Relaxed structures from a DFT study of the reaction SiH3Cl* → SiH2Cl* + H* on Si-terminated TaSi2(10-12) precovered with 9.2 Cl per nm²

They can include metastable forms and reference structures, such as a clean host or a free molecule. Learned potentials proposed many of the starting structures, and made any amorphous part.

A slab (Cl14Si60Ta27), relaxed in rev-vdW-DF2 with the first 45 atoms held:
101
Lattice="14.3049 0 0 -4.6427 10.6756 0 0 0 25" pbc="T T F"
Si 10.787 1.638 6
Si 6.519 2.264 6.038
Si -0.298 5.197 6
Si 9.74 5.822 6.038
Si 2.923 8.755 6
Si -1.344 9.381 6.038
Si 13.721 0.529 6.488
Si 2.636 4.087 6.488
Si 5.857 7.646 6.488
Ta 8.317 0.564 6.88
Si 4.068 1.101 6.86
Ta 11.538 4.123 6.88
Si 7.289 4.66 6.86
Ta 0.454 7.681 6.88
Si 10.509 8.218 6.86
Ta 0.257 3.004 7.31
Ta 3.478 6.563 7.31
Ta 6.698 10.121 7.31
Ta 1.67 0.107 7.74
Ta 4.891 3.665 7.74
Ta 8.112 7.224 7.74
Si 9.069 3.049 7.759
Si -2.015 6.607 7.759
Si 1.205 10.166 7.759
Si 12.182 1.921 8.132
Si 1.098 5.48 8.132
Si 4.319 9.038 8.132
Si 6.761 2.045 8.581
Si 2.493 2.671 8.62
Si 9.981 5.604 8.581
Si 5.714 6.229 8.62
Si -1.103 9.162 8.581
Si 8.935 9.788 8.62
Si 9.695 0.936 9.069
Si -1.389 4.494 9.069
Si 1.831 8.053 9.069
Si 0.042 1.508 9.442
Si 3.263 5.067 9.442
Si 6.483 8.625 9.442
Ta 4.291 0.971 9.461
Ta 7.512 4.53 9.461
Ta 10.733 8.088 9.461
Ta 10.536 3.411 9.891
Ta -0.548 6.97 9.891
Ta 2.672 10.528 9.891
Ta 11.96 0.497 10.293
Si 5.042 3.467 10.329
Ta 0.856 4.082 10.264
Ta 4.093 7.631 10.309
Si -2.792 10.562 10.339
Si 8.283 7.01 10.354
Si 8.179 2.322 10.686
Si 11.382 5.878 10.691
Si 0.268 9.437 10.679
Si 2.679 2.421 11.145
Si 4.931 10.228 11.135
Si 1.718 6.638 11.196
Si 9.174 9.52 11.234
Si 12.755 3.067 11.289
Si 5.856 5.999 11.298
Si 5.678 1.372 11.699
Si 8.864 4.877 11.654
Si -2.236 8.501 11.844
Ta 0.252 1.366 11.989
Ta 3.431 4.904 11.986
Ta 6.748 8.566 11.952
Si 2.416 9.02 12.037
Si 10.347 1.966 12.148
Si -0.759 5.385 12.126
Ta 6.555 3.749 12.431
Ta 3.355 0.261 12.473
Ta 9.735 7.27 12.564
Ta 7.955 0.806 12.765
Si 1.121 3.672 12.82
Ta 11.091 4.521 12.822
Ta 0.114 7.994 12.818
Si 12.02 0.414 12.912
Si 4.439 8.114 12.92
Si 4.136 2.732 13.213
Si 7.296 6.317 13.295
Si -3.671 10.004 13.301
Si 0.968 10.331 13.552
Si 8.837 3.084 13.689
Si -2.099 6.789 13.667
Si 1.178 5.736 13.761
Si 5.342 10.184 13.888
Cl 3.877 6.343 14.138
Si -0.774 1.817 14.23
Cl 9.698 5.656 14.61
Cl 9.4 8.817 14.681
Cl 5.589 3.447 14.813
Cl 12.318 3.526 14.87
Cl -2.118 10.453 14.892
Cl 6.868 0.524 15.078
Cl 0.69 8.478 15.213
Cl 6.809 6.575 15.343
Cl 9.064 2.843 15.777
Cl 1.228 5.29 15.812
Cl -2.067 6.965 15.759
Cl 5.684 9.88 15.927
Cl -0.363 1.197 16.157
